DFT results

TASK gives NiPSe$_3$ [R3] ((0001) plane strained biaxially by -1.5%) a net magnetic moment of 0.00 μB/atom.